Simulation summary

| formula | symmetry | system | method | distance between O and its nearest N neighbour [Å] | distance between O and its nearest Ga neighbour [Å] | separation of oxygen from its 2nd nearest neighbouring gallium atom [Å] | separation of oxygen from its 2nd nearest neighbouring nitrogen atom [Å] |
|---|---|---|---|---|---|---|---|
| wurtzite GaN | P63mc | interstitial O, neutral | DFT (PBEsol) | 1.45 | 1.81 | 1.97 | 2.42 |